Simulation summary

| Compound | Functional | Remark | Ea from the adsorbed reactant [eV] | Transition-state energy referenced to the vapor-phase reactant [eV] |
|---|---|---|---|---|
| dissociation of adsorbed CH3NCH2 into adsorbed CH3NCH and H on Mo(110) | r2SCAN+rVV10//rev-vdW-DF2 | the same calculation in rev-vdW-DF2 missed its lab check | 0.35 | -2.57 |